Simulation summary

## TiGaN2 (P4/mmm)
GGA-PBEsol results
remark: doubtful: the cell and its end members may not have kept one structure
mixing energy relative to GaN and TiN in the Fm-3m structure: 156.8 meV/atom